Computed values

When Ir3NiSi2 [P-4m2] is calculated with DFT-r2SCAN, the magnetic moment is 0.00 μB per atom.
When RaGe6N8 [Imm2] is calculated with DFT-r2SCAN, the magnetic moment is 0.00 μB per atom.
We ran r2SCAN+U on ilmenite-type MnNiO3 and found that its magnetic moment is 0.20 μB per atom. Experiment gives it a saturation moment per atom of 0.14 μB (ilmenite, approximate, per formula unit).
When CdGaNO [Pca21] is calculated with DFT-r2SCAN, the magnetic moment is 0.00 μB per atom.
We ran r2SCAN+rVV10 on In5LaPd [P4/mmm] and found that its magnetic moment is 0.00 μB per atom.
We ran HSE06+D3 on Nd3AlO6 [Cmc21] (remark: 4f moments left out) and found that its magnetic moment is 0.00 μB per atom.
We ran r2SCAN+rVV10 on Bi4O4Se3 [Amm2] and found that its magnetic moment is 0.00 μB per atom.
When O5SiV2 [I41/amd] is calculated with DFT-r2SCAN, the magnetic moment is 0.00 μB per atom.